formula & system & theory & remark & result \\
\hline
Al on In's site near the interface of amorphous HfO2 on amorphous In3GaZn2O8 & 3.3 Å into the amorphous In3GaZn2O8 from interface 1 & r²SCAN & one site in one model; a metastable level in HSE06; the glass itself may hold the carrier; includes a wider rearrangement of the stack; the same calculation in HSE06 missed its lab check & trap energy E$_T$ − E$_V$ for the +2/+1 transition, with respect to the a-In$_3$GaZn$_2$O$_8$ valence band 0.20 eV \\
V_O+NH near the interface of amorphous Al$_2$O$_3$ on amorphous In$_3$GaZn$_2$O$_8$ & 0.4 Å from interface 1 on the amorphous In$_3$GaZn$_2$O$_8$ side & HSE06 & one site in one model; a metastable level; the glass itself may hold the carrier; includes a wider rearrangement of the stack; this method missed its lab check & trap energy E$_T$ − E$_V$ for the +3/+2 transition, with respect to the a-In$_3$GaZn$_2$O$_8$ valence band 1.93 eV \\